- Ti2AlC in P63/mmc, P trapped at a vacancy of C, P next to 6 Ti, including the vacancy's formation, P taken from PH3 with release of H2, removed C referred to the pure element: DFT (r2SCAN) (remark: not checked against measurements) dissolution energy neglecting zero-point vibrations 1.19 eV, dissolution energy including zero-point vibrational energy 1.03 eV
- interstitial Co in amorphous MgAl<sub>2</sub>O<sub>4</sub>, charge +2, Fermi level at mid-gap, mean over cells' lowest sites: DD-PBE0 on r2SCAN geometries (remark: not checked against measurements; a learned potential made the glass) dissolution energy with respect to a free Co atom -3.26 eV
- Ni2Al3 in P-3m1, Pt on Ni's site: RPBE on r2SCAN geometries (remark: not checked against measurements) solution energy of Pt relative to bulk Pt and bulk Ni -0.80 eV
- Mo3Al in Pm-3n, La on Al's site: RPBE on r2SCAN geometries (remark: not checked against measurements) solution energy of La relative to bulk La and bulk Al 5.29 eV
- Mo<sub>3</sub>Si in Pm-3n, no. 223, substitutional vanadium impurity at the silicon site: DFT (r2SCAN) (remark: not checked against measurements) solution energy of V relative to bulk V and bulk Si 1.51 eV
- TiSi<sub>2</sub> in Fddd, no. 70, substitutional scandium impurity at the silicon site (Sc<sub>Si</sub>), rich limits set by the pure elements or spontaneous vacancies, ignoring other compounds: DFT (r2SCAN) (remark: not checked against measurements) Sc impurity formation energy in the Ti-rich limit, referenced to bulk Sc 0.32 eV, Sc impurity formation energy in the Si-rich limit, referenced to bulk Sc 1.11 eV
- Rh in Fm-3m, no. 225, substitutional cadmium impurity (Cd<sub>Rh</sub>): RPBE on r2SCAN geometries (remark: not checked against measurements) E<sub>sol</sub>(Cd) vs. bulk Cd 0.47 eV
- RhSi in Pnma, Sb on Rh's site: RPBE on r2SCAN geometries (remark: not checked against measurements) solution energy of Sb relative to bulk Sb and bulk Rh 3.91 eV
- TaSi<sub>2</sub> in P6<sub>2</sub>22, no. 180, substitutional scandium impurity at the tantalum site (Sc<sub>Ta</sub>), rich limits set by the pure elements or spontaneous vacancies, ignoring other compounds: RPBE on r2SCAN geometries (remark: not checked against measurements) Sc impurity formation energy in the Ta-rich limit, referenced to bulk Sc 0.16 eV, Sc impurity formation energy in the Si-rich limit, referenced to bulk Sc -1.17 eV
- OsAl in Pm-3m, no. 221, substitutional sodium impurity at the osmium site (Na<sub>Os</sub>): optB86b-vdW on r2SCAN geometries (remark: not checked against measurements) solution energy of Na relative to bulk Na and bulk Os 2.18 eV
- WC in P-6m2, Re on W's site, rich limits set by the pure elements or spontaneous vacancies, ignoring other compounds: PBEsol on r2SCAN geometries (remark: not checked against measurements) Re impurity formation energy in the W-rich limit, referenced to bulk Re 0.14 eV, Re impurity formation energy in the C-rich limit, referenced to bulk Re -0.36 eV
- Ta<sub>2</sub>N in P-31m, no. 162, beryllium at an interstitial site (Be<sub>i</sub>): DFT (r2SCAN) (remark: not checked against measurements) E<sub>sol</sub>(Be) vs. bulk Be 2.26 eV
- extra Ag atom in amorphous SiOₓ with x = 1.5, charge 0, mean over cells' lowest sites: HSE06 on r2SCAN geometries (remark: not checked against measurements; the glass is a bond-switching model; charge or spin leaves the guest in some cells) dissolution energy with respect to a free Ag atom -0.12 eV
- interstitial Pt in amorphous Al<sub>2</sub>O<sub>3</sub>, charge +2, Fermi level at mid-gap, mean over cells' lowest sites: r2SCAN+rVV10 on r2SCAN geometries (remark: not checked against measurements; a learned potential made the glass) solution energy with bulk platinum as the reference state 3.81 eV, dissolution energy with respect to a free Pt atom -2.30 eV
- amorphous Ta<sub>3</sub>N<sub>5</sub> network, one N2 molecule, at one cell's lowest site, centred 2.54 Å from the nearest atom of the undisturbed glass, closest contact N to Ta 2.33 Å: PBE0-D3(BJ) on r2SCAN+rVV10 geometries (remark: not checked against measurements; a learned potential made the glass; bonds of the glass change; for the intact gas, which may also react with the glass) solution energy (relative to the free gas, negative if bound) 0.95 eV
- HfC in Fm-3m, Ge on Hf's site: DFT (r2SCAN) (remark: not checked against measurements) solution energy of Ge relative to bulk Ge and bulk Hf 6.91 eV
- RuAl in Pm-3m, Y on Al's site: optB86b-vdW on r2SCAN geometries (remark: not checked against measurements) solution energy of Y relative to bulk Y and bulk Al 1.70 eV
- Ta<sub>2</sub>C in P-3m1, no. 164, bound B–vacancy pair, with the vacancy on the Ta site,, B next to 1 C and 4 Ta, including the vacancy's formation, B taken from B2H6 with release of H2, removed Ta referred to the pure element: RPBE on rescaled r2SCAN geometries (remark: not checked against measurements) dissolution energy neglecting zero-point vibrations 4.23 eV, energy of solution corrected for zero-point vibrations using r2SCAN frequencies 3.89 eV
- TiN in Fm-3m, no. 225, substitutional beryllium impurity at the nitrogen site (Be<sub>N</sub>), rich limits set by the pure elements or spontaneous vacancies, ignoring other compounds: DFT (r2SCAN) (remark: not checked against measurements) Be impurity formation energy in the Ti-rich limit, referenced to bulk Be 2.20 eV, Be impurity formation energy in the N-rich limit, referenced to bulk Be 4.42 eV
- interstitial Ru in amorphous ZrSiO<sub>4</sub>, charge +2, Fermi level at mid-gap, mean over cells' lowest sites: DD-PBE0 on r2SCAN geometries (remark: not checked against measurements; a learned potential made the glass) dissolution energy with respect to a free Ru atom -3.61 eV
- AuAl<sub>2</sub> in Fm-3m, no. 225, substitutional antimony impurity at the gold site (Sb<sub>Au</sub>): RPBE on r2SCAN geometries (remark: not checked against measurements) solution energy of Sb relative to bulk Sb and bulk Au 2.14 eV
- MoN in Pnma, C trapped at a vacancy of N, C next to 6 Mo, including the vacancy's formation, C taken from diamond, removed N referred to the pure element: PBEsol on rescaled r2SCAN geometries (remark: not checked against measurements; the defect's cell may have distorted, which slightly raises its energy) dissolution energy neglecting zero-point vibrations 1.27 eV
- NiAl in Pm-3m, Y on Al's site: RPBE on r2SCAN geometries (remark: not checked against measurements) solution energy of Y relative to bulk Y and bulk Al 1.89 eV
- single Ag interstitial in amorphous SiO<sub>2</sub> containing one OH group for every six Si atoms, charge 0, mean over cells' lowest sites: DFT (r2SCAN) (remark: not checked against measurements; the glass is a bond-switching model; the glass settled further in some cells) solution energy with bulk silver as the reference state 2.58 eV, dissolution energy with respect to a free Ag atom -0.29 eV